Simulation summary

Formula  Symmetry  Functional  Remark  Result
CaNiIn4  Cmcm  r2SCAN  not checked against measurements  Ca s contribution to the projected density of states at the Fermi level 1 %; percentage Ca d character of the projected density of states at the Fermi level 5 %; Ni s contribution to the projected density of states at the Fermi level 1 %; Ni-p fraction of the projected DOS at the Fermi energy 1 %; percentage Ni d character of the projected density of states at the Fermi level 18 %; In s contribution to the projected density of states at the Fermi level 14 %
LiRh3  Imm2  r2SCAN  not checked against measurements  Li s contribution to the projected density of states at the Fermi level 1 %; Rh s contribution to the projected density of states at the Fermi level 5 %; Rh-p fraction of the projected DOS at the Fermi energy 2 %; percentage Rh d character of the projected density of states at the Fermi level 92 %